Simulation summary

When Mo (Im-3m) (in compression along [100], other stresses relaxed) is calculated with r²SCAN, the true compressive stress at 10.5% compression is 41.4 GPa and the true compressive stress at 12% compression is 39.8 GPa.
When the gas-phase unimolecular decomposition of the HfHF cation to HfH + F⁺ is calculated with ωB97M-V//ωB97X-D3(BJ) (remark: not checked against measurements), the dissociation energy D_0 is 16.97 eV.
When the reaction Sn-O + HF → Sn-F + H-O of one molecule with one Sn-O bond in SnO2 in non-crystalline form (at one 2.05 Å bond picked as typical, with the attacked Sn bonded to 6 O, and the leaving O to 3 Sn at angles of 102° and 130° to the bond, in the product) is calculated with r²SCAN+rVV10 (remark: a learned potential made the glass; other bonds change too; the molecule falls apart with no barrier; the attacked bond doesn't fully break), the Bader charge on the attacked Sn atom is 2.60 e, the partial charge (Bader) on the leaving O is -1.31 e, the atoms-in-molecules (AIM) net charge of the molecule's fluorine is -0.79 e and the partial charge (Bader) on the transferred H is 0.66 e.
When the breaking of the Si-O bond in a cluster model of SiO2, Si(OH)3-OSiH3, on reaction with H2F3⁻ in the aqueous phase (3 further explicit waters, etchant at 1 mol/L, associative path) is calculated with ωB97M-V/SMD//B3LYP-D4 (remark: this method missed its lab check), the IM3 adduct electronic energy (vs. free reactants) is -41.6 kJ/mol, the E_el(TS4, Si–O cleavage) − E_el(separated reactants) is -48.8 kJ/mol and the electronic energy ΔE of the product complex referenced to the free reactants is -64.9 kJ/mol.
When an O atom (neighbours Ga at 1.89 Å (which has 4 O), Ga at 1.91 Å (4 O), Ga at 1.96 Å (4 O); 1.65 Å from the defect) at an O vacancy (charge +1; the missing O was bonded to 3 Ga; nearest metals Ga at 1.6 Å, Ga at 1.8 Å, Ga at 1.9 Å, Ga at 3.3 Å and Zn at 3.5 Å) in a-Ga-Zn-O (cation ratio Ga:Zn = 2:1) is calculated with LAK on r²SCAN geometries (remark: a learned potential made the glass; it may ionize in a larger cell; this form is never the stable one in HSE06), the s contribution to the local spin moment in the PAW sphere is 0.015 electrons and the n_p↑ − n_p↓ within the atomic PAW sphere is 0.048 electrons.
We ran PBEsol on polar orthorhombic (Pca21) ZrO2 with Gd on 12.5% of the cation sites and Nb on 12.5% of the cation sites (stress-free, one quasi-random Zr24Gd4Nb4O64 cell) and found that its mean static relative permittivity at constant strain is 29.7, its static dielectric constant along the long a axis at fixed strain is 24.5, its constant-strain static dielectric constant, b-axis component is 32.6 and its low-frequency dielectric constant along [001], the polar axis, at constant strain is 32.2.
When the Cr + Sr system (two neutral atoms in free space) (lowest electronic state found, spin-unrestricted) is calculated with scalar-relativistic r²SCAN, the ⟨S**2⟩ at r = 1.2 Å is 1.00, the ⟨S**2⟩ at r = 1.3 Å is 1.00, the ⟨S**2⟩ at r = 1.4 Å is 1.00, the ⟨S**2⟩ at r = 1.5 Å is 1.00, the ⟨S**2⟩ at r = 1.6 Å is 1.00 and the ⟨S**2⟩ at r = 1.8 Å is 6.16.
We ran PBE0-D3(BJ) on r²SCAN+rVV10 geometries on the reaction Si-N + NH3 → Si-NH2 + H-N of one molecule with one Si-N bond in amorphous Si2N2O (at one 1.87 Å bond picked for a low product, with the attacked Si bonded to 1 O and 3 N, and the leaving N to 3 Si at angles of 89° and 153° to the bond) (remark: a learned potential made the glass; the highest of 2 saddles) and found that its theoretical E_LUMO − E_HOMO at Γ for the TS cell is 5.11 eV.
We ran LDA on rocksalt MgO with 1 Mg replaced by Be in a supercell of 16 formula units ((111) film at -1% biaxial strain, space group Cm, pseudocubic axes a ≤ b ≤ c) (remark: not checked against measurements) and found that its unit cell parameter a is 4.125 Å, its b-axis lattice constant is 4.125 Å, its lattice parameter c is 4.135 Å, its volume per formula unit is 17.59 Å^3 and its greatest deviation of any interaxial angle from 90° is 0.7 degrees.
We ran scalar-relativistic CCSD(T) on an isolated pair of neutral Rh and Cd atoms (lowest electronic state found, relative to the separate atoms) (remark: not checked against measurements) and found that its interatomic potential energy U(r) at r = 0.9 Å is 362.6 eV, its interatomic potential energy U(r) at r = 1 Å is 232.6 eV, its interatomic potential energy U(r) at r = 1.1 Å is 151.9 eV, its interatomic potential energy U(r) at r = 1.2 Å is 99.69 eV, its interatomic potential energy U(r) at r = 1.3 Å is 65.16 eV and its interatomic potential energy U(r) at r = 1.4 Å is 42.71 eV.
We ran ωB97M-V//ωB97X-D3(BJ) on the gas-phase dissociation Si2H3⁻ → SiH2Si⁻ + H (parent molecule: disilenyl radical) (remark: not checked against measurements) and found that its dissociation energy D_0 is 3.19 eV.
When the reaction SiI2* → SiI* + I* on Si-terminated PtSi(011) (axes b < a < c) is calculated with r²SCAN+rVV10//rev-vdW-DF2 (remark: not checked against measurements), the reaction energy relative to isolated adsorbed species, without coadsorbate interactions is -0.65 eV.